First-principles data

Mg(0001) contact to 1L phosphorene by r2SCAN+rVV10 => unrelaxed work of separation 0.768 J/m², spacing 2.644 Å, work function of the contact 3.841 eV, change of vacuum level on adding the sheet 0.653 eV
Ag(111) contact to 1L ZrSe3 by r2SCAN+rVV10 (remark: the sheet didn't stay whole) => unrelaxed work of separation 1.202 J/m², spacing 2.606 Å, work function of the contact 4.503 eV, change of vacuum level on adding the sheet 0.422 eV
Ga(010) contact to 1L antimonene by r2SCAN+rVV10 (remark: the sheet didn't stay whole) => unrelaxed work of separation 1.127 J/m², spacing 2.463 Å, work function of the contact 4.805 eV, change of vacuum level on adding the sheet -0.543 eV
Os(0001) contact to 1L HfS2 by r2SCAN+rVV10 => unrelaxed work of separation 1.360 J/m², spacing 2.28 Å, work function of the contact 5.459 eV, change of vacuum level on adding the sheet -0.333 eV